DFT results

At the r2SCAN+SOC level, a (110) slab of ordered In0.5Ga0.5As (I-42d) (6.2 Å thick) (remark: doubtful: it includes the strain energy of another functional's geometry) shows an E_surf of 0.67 J m⁻².
At the TASK level, a two-dimensional structure of CdSbO2F (P2_1/m) (2-layer stack) shows a calculated E_gap of 3.46 eV.
At the DFT-PBEsol level, a neutral missing N atom in NiScNO (Pmmm) (32-atom supercell) shows a DOS near EF (about ±0.4 eV) of 0.345 states/eV per atom, a total spin magnetic moment of the cell of 0.003 Bohr magnetons and a maximum site-projected spin moment of 1.039 Bohr magnetons.
According to DFT (r2SCAN), a neutral missing Hf atom in ordered HfTa0.5Nb1.5C3 (P-3m1) (36-atom simulation cell, with respect to the elemental phases) has an energy of formation of 6.47 eV.
According to OFR2, TaC (P-62m) has a DOS near EF (about ±0.4 eV) of 0.562 states/eV per atom.
According to MS2, the (010) surface of Cd4HgS5 (Imm2) (10.3 Å film) has an electron affinity (EA) of 4.49 eV.
At the DFT-PBEsol level, a (100) slab of PdRhLaSi2 (I-4m2) (4.1 Å thick) shows a work function of 3.93 eV.
At the vdW-DF level, a (100) slab of ZnIr3 (I4/mmm) (3.8 Å thick) shows a DOS near EF (about ±0.2 eV) of 0.916 states/eV per atom.